## Pt3AgCu8 in C2/m, #12
EAM (force field) results
remark: without LO-TO splitting
highest-frequency Γ mode without LO–TO splitting: 266 cm-1

## Ba3In2Ge4 in C2/m
GGA-PBEsol results
remark: without LO-TO splitting
highest-frequency Γ mode without LO–TO splitting: 195 cm-1

## AuCoS2 in R-3m, #166
SevenNet-0 (machine-learned potential) results
remark: without LO-TO splitting
highest-frequency Γ mode without LO–TO splitting: 377 cm-1

## CdHgSSe in Pmn21, #31
GGA-PBEsol results
remark: without LO-TO splitting
highest-frequency Γ mode without LO–TO splitting: 278 cm-1

## Y2RuFe3 in P63/mmc
GGA-PBEsol results
remark: without LO-TO splitting
highest-frequency Γ mode without LO–TO splitting: 246 cm-1

## MgAu2F8 in C2/m, #12
rVV10 results
remark: without LO-TO splitting
highest-frequency Γ mode without LO–TO splitting: 574 cm-1

## RbMgSb in P4/nmm
GGA-PBEsol results
remark: without LO-TO splitting
highest-frequency Γ mode without LO–TO splitting: 259 cm-1

## PtPd3Au2 in P4/mmm, #123
GGA-PBEsol results
remark: without LO-TO splitting
highest-frequency Γ mode without LO–TO splitting: 202 cm-1

## NaAgIn2Te4 in I-42m
GGA-PBEsol results
remark: without LO-TO splitting
highest-frequency Γ mode without LO–TO splitting: 189 cm-1

## Sr2Cu2Zn in Immm, #71
PET-OMat-S (machine-learned potential) results
remark: without LO-TO splitting
highest-frequency Γ mode without LO–TO splitting: 211 cm-1

## FeCo4Pt in P6/mmm, #191
EAM (force field) results
remark: without LO-TO splitting
highest-frequency Γ mode without LO–TO splitting: 313 cm-1

## Mg5Rh6Cu in Immm, #71
PET-MAD-S 1.6 (machine-learned potential) results
remark: without LO-TO splitting
highest-frequency Γ mode without LO–TO splitting: 337 cm-1

## Sc4HfPd5 in P4/mmm, #123
PET-OMat-S (machine-learned potential) results
remark: without LO-TO splitting
highest-frequency Γ mode without LO–TO splitting: 241 cm-1

## AgZn4 in I4/m
SevenNet-0 (machine-learned potential) results
remark: without LO-TO splitting
highest-frequency Γ mode without LO–TO splitting: 136 cm-1

## La2NiCuGe2 in P-6m2, #187
SevenNet-l3i5 (machine-learned potential) results
remark: without LO-TO splitting
highest-frequency Γ mode without LO–TO splitting: 188 cm-1

## LaNi2Zn5 in Immm
PET-OMat-S (machine-learned potential) results
remark: without LO-TO splitting
highest-frequency Γ mode without LO–TO splitting: 245 cm-1

## Ti6CuGa2 in P-62m, #189
GGA-PBEsol results
remark: without LO-TO splitting
highest-frequency Γ mode without LO–TO splitting: 289 cm-1

## Hf3Ti2S10 in C2/m, #12
rVV10 results
remark: without LO-TO splitting
highest-frequency Γ mode without LO–TO splitting: 346 cm-1

## WCo2Ni in I-4m2
GGA-PBEsol results
remark: without LO-TO splitting
highest-frequency Γ mode without LO–TO splitting: 259 cm-1

## Ti2WSi2 in P4/mbm
PET-MAD-S 1.6 (machine-learned potential) results
remark: without LO-TO splitting
highest-frequency Γ mode without LO–TO splitting: 465 cm-1

## Ru2CoNiGe4 in Cm
GGA-PBEsol results
remark: without LO-TO splitting
highest-frequency Γ mode without LO–TO splitting: 307 cm-1

## Cr8Co in I4/mmm, #139
GGA-PBEsol results
remark: without LO-TO splitting
highest-frequency Γ mode without LO–TO splitting: 336 cm-1

## Ca3Ag3As2Sb in P-62m, #189
GGA-PBEsol results
remark: without LO-TO splitting
highest-frequency Γ mode without LO–TO splitting: 232 cm-1

## BaGa3 in P63/mmc, #194
GGA-PBEsol results
remark: without LO-TO splitting
highest-frequency Γ mode without LO–TO splitting: 185 cm-1